Simulation summary

Calculations on LuScV2O8 in I-4 with sX-LDA (remark: doubtful: it includes the strain energy of another functional's geometry) yield a mixing energy relative to ScVO4 and LuVO4 in the I41/a structure of 8.000 meV/atom.